Computed values

DFT-HSE06 predicts that a Si DB backed by three O atoms near the Si<sub>0.5</sub>Ge<sub>0.5</sub>(001)/SiO<sub>2</sub> interface, Si<sub>0.5</sub>Ge<sub>0.5</sub> strained to Si (3.6 Å into the amorphous SiO2 from interface 2, total charge 0, reaction: Si-H + NH3 → Si-NH2 + H2) (remark: one path at one site in one model; an end point may not be fully relaxed; the reactants have a lower arrangement; not checked against measurements) has a forward barrier of 1.39 eV.
HISS gives an O vacancy near the interface of amorphous Al2O3 on ZnO(11-20) (5.3 Å into the amorphous Al2O3 from interface 1, total charge 0, reaction: the O vacancy + H2 → 2 H on its cations) (remark: one path at one site in one model; not checked against measurements) a forward barrier of 0.82 eV, a reverse barrier of 2.02 eV and a reaction energy (final less initial state) of -1.20 eV.
HISS predicts that a Ge dangling bond back-bonded to three Ge atoms near the GeO<sub>2</sub>/Ge(110) interface (0.9 Å into the Ge from interface 1, total charge 0, reaction: Ge• + H2 → Ge-H + H) (remark: one path at one site in one model; the released atom ends up bonded, not free; may include a change elsewhere in the stack; not checked against measurements) has a forward barrier of 1.17 eV, a reverse barrier of 1.09 eV and a reaction energy (final less initial state) of 0.07 eV.
RPBE gives an intact Si–Si bond near the interface between SiO<sub>2</sub> and relaxed Si<sub>0.25</sub>Ge<sub>0.75</sub>(001) (0.7 Å into the Si0.25Ge0.75 from interface 2, total charge 0, reaction: Si-Si + NH3 → Si-NH2 + H-Si) (remark: one path at one site in one model; an end point may not be fully relaxed; the path dips below its start; not checked against measurements) a forward barrier of 1.76 eV and a reaction energy (final less initial state) of -0.23 eV.
r2SCAN+rVV10 gives an ordinary Si–O bond near the interface between the SiO<sub>2</sub> film and the polar surfaces of 4H-SiC (model no. 3) (0.2 Å into the amorphous SiO2 from interface 1, the Si face, (0001), of 4H-SiC against SiO2, total charge 0, reaction: Si-O + H2O → Si-OH + H-O) (remark: one path at one site in one model; a route with other bond changes is lower; HSE06 and r2SCAN have different tops; not checked against measurements) a forward barrier of 1.89 eV and a reverse barrier of 2.05 eV.
DFT-HSE06 gives a Si DB backed by three O atoms near the Si<sub>0.75</sub>Ge<sub>0.25</sub>(110)/SiO<sub>2</sub> interface, Si<sub>0.75</sub>Ge<sub>0.25</sub> strained to Si (4.3 Å into the amorphous SiO2 from interface 2, total charge 0, reaction: Si-F + H2O → Si-OH + HF) (remark: one path at one site in one model; not checked against measurements) a forward barrier of 1.26 eV, a reverse barrier of 0.76 eV and a reaction energy (final less initial state) of 0.50 eV.
DFT-r2SCAN predicts that an In dangling bond (backed by two P and one O) near the interface of Al2O3 on In-terminated InP(001) (0.5 Å into the InP from interface 1, the upper cation-terminated (001) face of InP against Al2O3, total charge 0, reaction: In-H → bare In + H in a nearby bond) (remark: one path at one site in one model; the bonds that change differ from those named; not checked against measurements) has a forward barrier of 1.36 eV, a reverse barrier of 0.53 eV and a reaction energy (final less initial state) of 0.83 eV.
DFT-r2SCAN predicts that an O-vacancy defect close to the Al<sub>2</sub>O<sub>3</sub>-on-GaAs(001) interface (GaAs termination: As) (1.8 Å into the amorphous Al2O3 from interface 1, the upper As-terminated (001) face of GaAs against Al2O3, total charge +2, reaction: H in the O vacancy + H on a nearby anion → the vacancy + H2) (remark: one path at one site in one model; a carrier stays in the bands, so the reacting atoms have another charge; a lower spin state wasn't relaxed; not checked against measurements) has a forward barrier of 0.79 eV, a reverse barrier of 2.39 eV and a reaction energy (final less initial state) of -1.60 eV.